Simulation summary

DFT-PBEsol run on MnNi5Al4 in P4/mmm finished: density of states within about 0.2 eV of the Fermi level = 0.523 states/eV per atom, spin polarisation near the Fermi level = -10.72 %, largest spin moment on one atom = 3.395 μB, magnetocrystalline anisotropy (positive for an easy axis) = 0.000 meV/atom, magnetocrystalline anisotropy per volume (positive for an easy axis) = 0.005 MJ/m³, orbital moment of the most magnetic element = 0.012 μB